Calculated properties

SnGe2Si5 (R3m, #160) | DFT-PBE | cell length a 4.015 Å | c 39.46 Å | ρ_calc 3.656 g/cc | average nearest-neighbour interatomic distance 2.411 Å
α-Cr2O3 | DFT-PBEsol | cell length a 4.854 Å | c 13.69 Å | ρ_calc 5.420 g/cc | average nearest-neighbour interatomic distance 1.940 Å [experiment: a = 4.954 Å (hexagonal), density 5.22 g/cm³ (eskolaite)]
hexagonal BN, +0.8% axial strain in the [1-100] direction | rev-vdW-DF2 | cell length a 2.524 Å | c 6.550 Å | ρ_calc 2.292 g/cc | average nearest-neighbour interatomic distance 1.452 Å | shortest N nearest-neighbour distance 1.452 Å | largest N–ligand distance in the first coordination shell 1.458 Å [experiment: unstrained BN (hexagonal (h-BN), P63/mmc): a = 2.504, c = 6.66 Å; unstrained BN (hexagonal, P63/mmc): density 2.27 g/cm³ (theoretical density)]
Pb2HfTiO6 (Amm2, #38) | DFT (r2SCAN) | cell length a 7.959 Å | unit-cell edge length b 5.757 Å | c 5.892 Å | ρ_calc 9.062 g/cc | average nearest-neighbour interatomic distance 2.023 Å